Relaxed structures from a DFT study of interstitial B near the interface of Si4O5N2 on Si(001)

They can include metastable forms and reference structures, such as a clean host or a free molecule. Learned potentials proposed many of the starting structures, and made any amorphous part.

A periodic cell (BH6N22O54Si154, charge +1), relaxed in HSE06:
237
Lattice="11.5491 0 0 0 11.5491 0 -0.5436 -0.5228 28.8671" pbc="T T T"
O 10.877 7.166 0.181
O 0.423 11.366 0.317
O 3.332 11.353 0.372
Si 5.796 6.639 0.484
Si 10.334 11.427 0.527
Si 9.325 3.825 0.578
Si 4.975 11.275 0.623
Si 2.178 3.636 0.681
Si 5.182 3.299 0.844
Si 1.99 7.785 0.878
Si 9.526 7.461 1.109
O 6.173 8.07 1.132
Si 1.867 11.403 1.151
Si 9.596 1.782 1.838
Si 1.808 5.652 1.941
Si 5.73 9.461 1.981
Si 9.65 9.593 2.02
Si 5.51 1.464 2.141
Si 1.86 1.879 2.244
Si 5.704 5.143 2.189
Si 9.442 5.479 2.26
Si 1.873 9.48 2.421
Si 7.62 1.675 3.276
Si 11.39 1.849 3.435
Si 3.706 5.568 3.407
Si 11.483 5.559 3.434
Si 7.654 9.558 3.357
Si 3.887 9.387 3.549
Si 3.727 1.683 3.628
Si 7.551 5.477 3.584
Si 11.415 9.459 3.576
Si 7.566 7.557 4.739
Si 7.589 3.529 4.838
Si 3.769 7.451 4.849
Si 11.409 7.479 4.832
Si 7.612 11.403 4.792
Si 11.416 11.443 4.814
Si 3.75 3.678 4.859
Si 11.436 3.694 4.868
Si 3.762 11.302 4.918
Si 5.671 3.64 6.216
Si 9.502 3.643 6.218
Si 1.817 3.657 6.217
Si 1.802 7.491 6.174
Si 5.69 7.51 6.19
Si 9.469 7.497 6.164
Si 1.787 11.357 6.183
Si 5.702 11.378 6.2
Si 9.511 11.398 6.185
Si 1.766 9.434 7.518
Si 5.658 9.444 7.546
Si 9.488 9.447 7.519
Si 1.814 1.717 7.555
Si 5.653 1.722 7.576
Si 9.51 1.729 7.59
Si 1.8 5.591 7.572
Si 5.691 5.588 7.56
Si 9.466 5.59 7.561
Si -0.102 1.713 8.927
Si 3.723 1.713 8.919
Si 7.569 1.726 8.93
Si -0.141 5.596 8.924
Si 3.74 5.601 8.921
Si -0.138 9.451 8.892
Si 3.691 9.461 8.868
Si 7.575 9.457 8.908
Si 7.573 5.598 8.956
Si -0.125 3.642 10.265
Si 3.719 3.641 10.255
Si 7.552 3.645 10.269
Si -0.134 7.555 10.265
Si 3.693 7.566 10.254
Si 7.562 7.554 10.281
Si -0.124 11.347 10.307
Si 3.692 11.345 10.283
Si 7.552 11.36 10.313
Si 1.803 3.627 11.628
Si 9.478 3.607 11.591
Si 5.628 3.654 11.623
Si 5.612 7.635 11.609
Si 9.497 7.583 11.619
Si 1.798 -0.204 11.692
Si 5.595 -0.189 11.659
Si 9.491 -0.181 11.666
Si 1.778 7.534 11.653
Si 9.509 5.582 12.817
Si 5.558 5.665 12.837
Si 5.583 1.732 13.011
Si 9.466 1.734 13.041
Si 1.776 5.559 12.954
Si 1.767 1.73 13.056
Si 1.824 9.433 13.083
Si 5.636 9.498 13.11
Si 9.471 9.472 13.066
Si 7.54 5.746 14.019
Si -0.198 5.419 14.239
Si 3.713 5.647 14.298
Si -0.17 1.693 14.432
Si 7.5 1.702 14.37
Si 3.692 1.792 14.43
Si -0.138 9.399 14.399
Si 3.73 9.436 14.525
Si 7.574 9.605 14.509
Si 7.341 3.839 15.273
Si -0.124 7.34 15.527
Si 7.539 7.517 15.567
Si 3.618 3.787 15.738
Si -0.185 -0.249 15.801
Si 3.735 -0.119 15.81
Si -0.264 3.601 15.825
Si 3.743 7.446 15.858
Si 7.616 -0.03 16.053
Si 9.062 3.843 16.752
Si 5.629 4.428 16.781
Si 9.479 7.055 16.771
Si 5.786 6.778 16.931
Si 1.693 6.853 16.914
Si 1.744 0.187 17.008
H 1.734 1.687 16.991
Si 1.702 4.356 17.048
Si 5.564 -0.05 17.317
N 9.272 5.409 17.428
Si 9.669 -0.047 17.465
O 8.286 2.739 17.769
O 1.382 7.799 18.229
O 5.333 10.112 18.222
O 6.033 3.937 18.329
N 5.629 1.336 18.431
N 9.723 7.626 18.41
O 9.449 10.228 18.446
O 10.223 1.111 18.523
O 1.95 3.718 18.547
O 6.272 6.973 18.494
Si 6.886 2.584 18.599
Si 9.654 6.008 18.96
Si 1.819 -0.045 19.343
Si 9.354 8.938 19.41
O 11.075 5.447 19.494
N 3.53 -0.097 19.619
O 3.386 8.67 19.582
Si 4.393 9.945 19.558
Si 1.781 8.366 19.679
Si 4.512 1.325 19.788
N 1.014 1.493 19.942
Si 7.103 7.08 19.879
Si 10.839 1.321 20.027
Si 1.887 3.048 20.023
N 7.77 8.677 20.02
N 1.154 9.989 20.016
O 7.387 2.302 20.103
N 8.442 5.946 20.147
N 3.449 2.531 20.561
O 1.307 7.112 20.691
O 10.347 9.026 20.744
Si 0.401 5.709 20.832
O 5.374 9.71 20.821
O 7.521 -0.306 20.852
O 10.574 -0.012 20.889
O 10.117 2.484 20.909
H 6.106 6.866 20.934
O 1.29 4.307 20.973
Si 6.973 9.742 21.077
Si -0.126 10.196 21.143
Si 7.011 1.189 21.239
N 5.333 1.18 21.343
Si 8.965 5.65 21.744
H 2.88 0.529 22.092
Si 3.841 1.633 22.06
N 10.7 5.877 22.06
O 8.598 4.158 22.231
Si 9.215 2.67 22.264
O 7.951 1.665 22.464
O 8.042 6.661 22.627
O 7.24 9.242 22.614
O 0.534 10.396 22.624
Si 7.166 7.806 23.339
O 5.587 7.388 23.444
O 3.891 2.095 23.63
O 10.109 2.461 23.586
H 1.376 5.054 23.694
Si 10.881 6.198 23.741
O 10.638 7.782 24.05
Si 0.954 10.91 24.121
O 3.172 8.035 24.337
O 2.437 0.003 24.369
N 0.809 5.572 24.351
O 9.593 5.565 24.543
O -0.032 0.534 24.602
H 7.001 4.352 24.638
Si 4.661 7.554 24.751
Si 3.531 1.092 24.895
Si 10.451 1.681 24.948
N 7.746 7.792 24.964
N 0.79 9.469 25.045
Si 10.82 8.769 25.322
O 4.881 0.321 25.372
N 7.057 5.04 25.377
Si 8.34 6.171 25.37
Si 2.122 8.537 25.492
O 9.723 9.932 25.474
O 4.594 6.142 25.595
O 9.19 0.958 25.667
N 5.292 8.688 25.878
O 11.03 2.782 25.971
Si 1.321 5.615 25.995
N 7.236 10.604 26.041
O 3.051 2.007 26.148
Si 6.979 8.899 26.061
Si 5.673 5.201 26.331
O 1.818 7.145 26.302
Si 8.871 11.049 26.287
O 2.446 4.512 26.388
O 2.873 9.617 26.416
Si 5.899 0.004 26.608
O 10.828 7.896 26.688
N 5.065 3.742 26.9
N -0.032 5.27 27.005
N 8.797 6.237 27.003
Si 3.355 3.336 27.05
Si 4.283 9.329 27.104
O 6.487 1.377 27.229
Si -0.401 3.615 27.338
Si 10.425 6.509 27.437
O 7.35 8.438 27.584
N 5.034 10.675 27.835
O 6.221 6.045 27.854
O 9.205 10.998 27.877
Si 6.07 2.757 27.972
Si 7.704 6.945 28.084
O 0.726 2.88 28.215
O 9.852 3.564 28.267
O 3.854 8.316 28.284
O 7.408 3.45 28.554
H 0.601 7.752 28.65
O 3.786 6.045 28.653
B 3.156 7.261 28.744
N 3.18 3.05 28.768

A periodic cell (BH6N22O54Si154, net moment 1 μB), relaxed in HSE06:
237
Lattice="11.5491 0 0 0 11.5491 0 -0.5436 -0.5228 28.8671" pbc="T T T"
O 10.937 7.217 0.077
Si 4.334 7.424 0.431
O 0.401 11.309 0.355
O 3.31 11.28 0.419
Si 9.324 3.803 0.528
N 3.704 3.764 0.634
Si 10.309 11.391 0.573
Si 4.96 11.18 0.66
Si 2.056 3.574 0.992
Si 9.521 7.402 0.955
Si 5.34 3.413 1.055
Si 2.139 7.571 1.088
Si 1.841 11.308 1.188
O 5.5 7.79 1.539
Si 9.582 1.765 1.854
Si 9.579 9.506 1.98
Si 5.559 1.424 2.152
Si 9.416 5.483 2.217
Si 1.712 5.558 2.219
Si 5.533 9.363 2.155
Si 1.79 1.733 2.375
Si 5.674 5.202 2.47
Si 1.793 9.392 2.457
Si 7.626 1.646 3.322
Si 7.592 9.487 3.351
Si 11.315 1.802 3.515
Si 3.745 1.685 3.649
Si 3.658 5.522 3.595
Si 7.592 5.541 3.647
Si 11.347 5.554 3.562
Si 11.317 9.415 3.583
Si 3.746 9.425 3.704
Si 7.578 3.542 4.846
Si 7.568 7.57 4.827
Si 7.585 11.35 4.797
Si 11.379 3.658 4.942
Si 11.335 7.484 4.915
Si 11.341 11.39 4.855
Si 3.716 3.629 4.966
Si 3.713 7.451 4.952
Si 3.703 11.348 5.003
Si 1.744 7.486 6.245
Si 5.664 7.507 6.244
Si 1.717 11.367 6.232
Si 5.681 11.36 6.229
Si 9.453 11.352 6.234
Si 1.764 3.624 6.286
Si 5.672 3.626 6.252
Si 9.455 3.61 6.281
Si 9.433 7.512 6.271
Si 1.748 1.702 7.623
Si 5.646 1.707 7.605
Si 9.468 1.694 7.634
Si 1.758 5.575 7.62
Si 5.667 5.575 7.597
Si 9.435 5.571 7.611
Si 1.73 9.439 7.564
Si 5.638 9.441 7.592
Si 9.458 9.447 7.61
Si 3.699 1.704 8.932
Si 3.712 5.595 8.948
Si 3.665 9.462 8.898
Si -0.154 1.698 8.986
Si 7.54 1.707 8.978
Si 7.543 5.591 8.999
Si 11.375 5.586 8.972
Si -0.158 9.459 8.952
Si 7.54 9.458 8.97
Si -0.157 3.635 10.305
Si 3.698 3.631 10.271
Si 7.529 3.636 10.3
Si 7.539 7.547 10.321
Si -0.153 7.552 10.302
Si 3.671 7.565 10.277
Si 3.672 11.347 10.307
Si -0.148 11.345 10.366
Si 7.527 11.357 10.367
Si 1.785 3.621 11.645
Si 5.605 3.649 11.642
Si 9.452 3.606 11.624
Si 5.587 7.638 11.634
Si 1.787 -0.197 11.722
Si 5.567 -0.186 11.69
Si 9.469 -0.18 11.71
Si 1.762 7.536 11.68
Si 9.479 7.586 11.65
Si 9.494 5.584 12.838
Si 5.54 5.664 12.846
Si 5.566 1.735 13.033
Si 1.767 5.556 12.964
Si 1.76 1.736 13.079
Si 9.453 1.74 13.071
Si 1.815 9.44 13.104
Si 5.62 9.504 13.131
Si 9.457 9.475 13.097
Si 7.523 5.757 14.025
Si -0.204 5.421 14.245
Si 3.703 5.648 14.305
Si -0.175 1.703 14.45
Si 7.486 1.709 14.385
Si -0.145 9.415 14.417
Si 3.683 1.801 14.45
Si 3.72 9.447 14.542
Si 7.561 9.622 14.526
Si 7.327 3.848 15.271
Si -0.122 7.349 15.52
Si 7.527 7.533 15.564
Si -0.18 -0.231 15.82
Si 3.74 -0.108 15.824
Si -0.261 3.612 15.835
Si 3.616 3.797 15.751
Si 3.739 7.452 15.853
Si 7.627 -0.013 16.067
Si 9.062 3.858 16.73
Si 9.477 7.075 16.748
Si 5.627 4.446 16.785
Si 5.778 6.794 16.924
Si 1.695 6.869 16.906
Si 1.753 0.207 17.016
H 1.74 1.706 16.99
Si 1.705 4.371 17.056
Si 5.581 -0.025 17.316
N 9.262 5.429 17.388
Si 9.685 -0.016 17.485
O 8.297 2.759 17.756
O 1.406 7.863 18.188
O 5.362 10.135 18.217
O 6.045 3.966 18.332
N 5.648 1.367 18.419
N 9.74 7.636 18.385
O 9.481 10.24 18.44
O 1.979 3.718 18.543
O 6.26 7.009 18.479
O 10.228 1.135 18.557
Si 6.902 2.614 18.595
Si 9.659 6.013 18.921
Si 1.843 -0.024 19.346
O 11.098 5.444 19.407
Si 9.381 8.943 19.395
N 3.558 -0.075 19.607
Si 1.813 8.396 19.649
O 3.42 8.694 19.569
Si 4.426 9.97 19.556
Si 4.537 1.349 19.778
Si 7.109 7.098 19.857
N 1.038 1.507 19.951
Si 1.91 3.061 20.025
N 7.792 8.693 19.992
N 1.183 10.008 20.003
Si 10.863 1.333 20.058
O 7.414 2.348 20.096
N 8.432 5.936 20.089
N 3.474 2.546 20.564
O 1.341 7.12 20.623
O 10.381 9.029 20.718
O 7.563 -0.262 20.79
Si 0.411 5.736 20.754
O 5.417 9.744 20.811
O 10.604 -0.01 20.902
O 1.292 4.331 20.943
H 6.113 6.883 20.909
O 10.167 2.49 20.965
Si 7.023 9.784 21.048
Si -0.095 10.193 21.139
Si 7.053 1.222 21.223
N 5.373 1.195 21.318
Si 8.971 5.683 21.69
N 10.693 5.979 21.925
H 2.914 0.532 22.07
Si 3.886 1.627 22.055
O 8.642 4.192 22.219
Si 9.253 2.702 22.312
O 7.985 1.691 22.458
O 8.069 6.736 22.532
O 7.347 9.328 22.579
O 0.581 10.371 22.61
O 5.64 7.528 23.332
Si 7.23 7.883 23.297
H 1.306 5.135 23.508
O 3.985 2.039 23.625
Si 10.895 6.379 23.579
O 10.111 2.51 23.665
O 10.638 7.952 23.92
N 0.819 5.768 24.126
Si 0.999 10.899 24.105
O 2.488 -0.028 24.337
H 7.149 4.456 24.252
O 3.232 8.121 24.304
O 9.684 5.671 24.397
O -0.005 0.531 24.537
Si 4.722 7.58 24.661
Si 3.587 1.04 24.884
N 7.822 7.831 24.906
Si 10.506 1.672 24.988
N 7.174 5.052 25.063
N 0.855 9.489 25.06
O 4.684 6.099 25.338
Si 8.417 6.184 25.255
Si 10.866 8.807 25.286
O 4.888 0.248 25.429
Si 2.184 8.529 25.496
O 9.776 9.958 25.535
O 2.494 4.497 25.645
O 9.235 0.961 25.703
Si 1.34 5.629 25.749
N 5.365 8.68 25.816
O 3.066 2.003 26.079
O -0.379 2.673 26.064
Si 5.828 5.2 26.081
Si 7.043 8.882 26.05
N 7.261 10.606 26.094
O 1.86 7.101 26.204
Si 8.889 11.059 26.332
N 5.209 3.679 26.548
O 2.925 9.492 26.55
Si 3.43 3.525 26.562
O 10.917 7.84 26.576
Si 5.882 -0.061 26.692
N 0.082 5.222 26.897
N 8.893 6.17 26.883
Si 4.383 9.156 27.128
Si 10.501 6.463 27.335
O 6.346 1.32 27.384
Si -0.278 3.596 27.384
O 6.327 5.999 27.426
O 7.446 8.37 27.544
Si 6.006 2.834 27.891
Si 7.665 6.788 27.915
N 5.056 10.536 27.897
O 9.205 11.029 27.924
O 4.165 7.951 28.146
O 9.942 3.563 28.294
O 0.852 2.968 28.354
B 3.342 4.165 28.41
O 7.435 3.39 28.462
O 3.809 5.429 28.597
H 1.071 7.255 28.596

A periodic cell (BH6N22O54Si154, charge -1), relaxed in HSE06:
237
Lattice="11.5491 0 0 0 11.5491 0 -0.5436 -0.5228 28.8671" pbc="T T T"
O 10.967 7.2 0.093
O 0.385 11.337 0.364
O 3.282 11.361 0.404
Si 9.283 3.798 0.522
N 3.638 3.787 0.615
Si 4.643 7.161 0.637
Si 10.296 11.399 0.582
Si 4.928 11.25 0.664
Si 5.278 3.465 1.037
Si 2.012 3.586 1.021
Si 9.543 7.394 0.961
Si 2.363 7.519 1.141
Si 1.829 11.321 1.195
O 5.747 8.039 1.634
Si 9.563 1.779 1.861
Si 9.569 9.519 1.98
Si 5.531 1.493 2.141
Si 5.546 5.47 2.13
Si 9.367 5.486 2.219
Si 1.687 5.568 2.244
Si 5.548 9.552 2.206
Si 1.772 1.739 2.399
Si 1.816 9.374 2.423
Si 7.595 1.706 3.317
Si 7.602 9.609 3.385
Si 11.294 1.822 3.525
Si 7.43 5.625 3.502
Si 3.667 5.507 3.56
Si 11.308 5.572 3.554
Si 11.334 9.431 3.556
Si 3.73 1.706 3.662
Si 3.731 9.474 3.717
Si 7.512 3.647 4.777
Si 7.528 7.618 4.769
Si 7.598 11.44 4.83
Si 11.334 11.404 4.848
Si 11.348 3.688 4.939
Si 3.698 7.459 4.91
Si 11.311 7.509 4.901
Si 3.701 3.655 4.97
Si 3.69 11.38 5.024
Si 5.652 3.655 6.25
Si 9.396 3.677 6.233
Si 1.732 7.51 6.216
Si 5.643 7.541 6.215
Si 9.391 7.551 6.231
Si 1.7 11.402 6.238
Si 5.675 11.397 6.236
Si 9.459 11.407 6.248
Si 1.743 3.658 6.275
Si 1.712 9.461 7.548
Si 1.727 1.742 7.62
Si 5.633 1.741 7.608
Si 9.443 1.764 7.614
Si 1.74 5.609 7.607
Si 5.649 5.613 7.58
Si 9.409 5.619 7.589
Si 5.621 9.466 7.58
Si 9.431 9.477 7.591
Si 3.68 1.736 8.927
Si 3.696 5.625 8.935
Si 3.646 9.488 8.885
Si 11.369 9.483 8.933
Si 7.527 1.738 8.976
Si 11.369 1.752 8.973
Si 7.523 5.622 8.986
Si 11.352 5.621 8.954
Si 7.521 9.483 8.961
Si -0.173 -0.17 10.34
Si 3.654 -0.176 10.296
Si -0.173 3.677 10.301
Si 3.682 3.663 10.265
Si 7.514 3.667 10.294
Si -0.173 7.581 10.291
Si 3.655 7.592 10.268
Si 7.522 7.573 10.314
Si 7.511 -0.168 10.359
Si 9.436 3.634 11.62
Si 1.77 3.651 11.639
Si 5.589 3.675 11.636
Si 9.463 7.608 11.643
Si 5.57 7.66 11.627
Si 1.763 -0.171 11.704
Si 5.549 -0.164 11.681
Si 9.453 -0.159 11.701
Si 1.744 7.56 11.669
Si 9.48 5.608 12.837
Si 5.526 5.688 12.843
Si 5.551 1.756 13.026
Si 1.753 5.583 12.961
Si 1.743 1.758 13.068
Si 9.439 1.761 13.063
Si 1.795 9.464 13.092
Si 5.604 9.524 13.124
Si 9.443 9.495 13.089
Si 7.508 5.776 14.023
Si -0.217 5.441 14.242
Si 3.69 5.666 14.302
Si -0.189 1.719 14.443
Si 7.472 1.724 14.378
Si 3.666 1.817 14.443
Si -0.16 9.431 14.412
Si 3.702 9.462 14.532
Si 7.547 9.635 14.519
Si 7.315 3.863 15.265
Si -0.135 7.365 15.52
Si 7.515 7.549 15.566
Si 3.604 3.812 15.746
Si -0.196 -0.216 15.817
Si 3.723 -0.095 15.816
Si -0.271 3.627 15.829
Si 3.727 7.468 15.852
Si 7.614 -0.002 16.058
Si 9.053 3.868 16.722
Si 5.618 4.456 16.783
Si 9.466 7.083 16.75
Si 5.768 6.806 16.925
Si 1.683 6.882 16.904
Si 1.738 0.21 17.016
H 1.725 1.71 17.002
Si 1.695 4.381 17.055
Si 5.568 -0.021 17.304
N 9.253 5.436 17.387
Si 9.671 -0.014 17.488
O 8.29 2.763 17.746
O 1.394 7.873 18.188
O 5.357 10.139 18.208
O 6.04 3.97 18.328
N 5.636 1.374 18.404
N 9.731 7.638 18.388
O 9.464 10.239 18.437
O 1.971 3.72 18.54
O 6.253 7.01 18.481
O 10.216 1.127 18.569
Si 6.896 2.615 18.585
Si 9.652 6.013 18.923
Si 1.835 -0.027 19.347
O 11.094 5.448 19.405
Si 9.368 8.943 19.397
Si 4.423 9.971 19.549
N 3.551 -0.076 19.593
O 3.416 8.695 19.56
Si 1.809 8.397 19.652
Si 4.529 1.351 19.765
N 1.032 1.505 19.949
Si 7.102 7.091 19.863
Si 1.904 3.06 20.023
N 7.783 8.687 19.997
N 1.181 10.007 20.015
Si 10.859 1.325 20.067
O 7.412 2.334 20.081
N 8.424 5.929 20.089
N 3.468 2.543 20.559
O 1.339 7.118 20.62
O 10.372 9.027 20.716
O 7.561 -0.274 20.797
Si 0.403 5.737 20.758
O 5.41 9.743 20.805
O 10.615 -0.014 20.922
O 1.282 4.328 20.939
H 6.099 6.875 20.907
O 10.161 2.483 20.968
Si 7.015 9.774 21.059
Si 7.049 1.214 21.215
Si -0.099 10.18 21.156
N 5.368 1.185 21.297
Si 8.963 5.68 21.696
N 10.683 5.983 21.922
H 2.899 0.52 22.043
Si 3.882 1.604 22.045
O 8.643 4.183 22.217
Si 9.25 2.692 22.32
O 7.974 1.689 22.451
O 8.048 6.734 22.518
O 7.335 9.315 22.586
O 0.562 10.313 22.633
Si 7.222 7.871 23.316
O 5.632 7.528 23.362
H 1.198 4.969 23.508
O 4.007 1.979 23.617
Si 10.895 6.349 23.59
O 10.114 2.476 23.662
O 10.683 7.919 23.962
N 0.8 5.68 24.105
Si 1.006 10.851 24.124
O 2.505 -0.094 24.299
H 7.144 4.433 24.265
O 3.246 8.123 24.349
O 9.657 5.65 24.37
O 0.012 0.502 24.536
Si 4.724 7.552 24.705
Si 3.602 0.965 24.868
N 7.83 7.806 24.913
Si 10.505 1.63 24.989
N 7.168 5.026 25.079
N 0.885 9.47 25.117
O 4.68 6.054 25.338
Si 8.414 6.155 25.27
Si 10.894 8.78 25.332
O 4.886 0.159 25.416
O 2.48 4.406 25.575
Si 2.2 8.478 25.561
O 9.79 9.925 25.557
O 9.223 0.913 25.672
Si 1.337 5.545 25.728
N 5.37 8.607 25.889
O 3.057 1.918 26.047
O -0.399 2.627 26.075
Si 5.813 5.152 26.097
Si 7.045 8.836 26.076
N 7.255 10.557 26.106
O 1.826 7.023 26.16
Si 8.88 11.024 26.338
Si 3.41 3.447 26.525
N 5.192 3.622 26.519
O 10.933 7.821 26.62
Si 5.852 -0.141 26.708
O 2.941 9.315 26.708
N 0.075 5.17 26.889
N 8.912 6.142 26.887
Si 4.42 8.987 27.275
O 6.289 1.258 27.385
Si -0.316 3.561 27.395
O 6.344 5.935 27.445
Si 10.523 6.431 27.355
O 7.473 8.326 27.56
Si 5.95 2.778 27.89
Si 7.68 6.742 27.93
N 5.052 10.464 27.931
O 9.195 11.035 27.928
O 9.877 3.563 28.263
B 3.229 4.142 28.331
O 3.562 5.435 28.34
O 4.313 7.779 28.288
O 0.767 2.92 28.402
O 7.386 3.324 28.466
H 1.278 7.169 28.646
